DFT results

Q: What does r2SCAN give for an O atom (bonded to 2 In and 1 Zn; to 1 In and 2 Zn without the defect; 2.58 Å from the defect) at an O vacancy holding two H (charge 0; as two H on metals; the missing O was bonded to 2 Ga and 1 Zn; nearest metals Zn at 1.7 Å, Ga at 2.0 Å, Ga at 2.7 Å, Zn at 2.8 Å and Zn at 3.5 Å) in low-density amorphous InGaZnO4 (5.24 g/cm³) (remark: such values missed their lab check; a learned potential made the glass; includes a lasting rearrangement of the glass)?
A: The C_Q(¹⁷O) is 3.76 MHz and the EFG asymmetry parameter η is 0.55.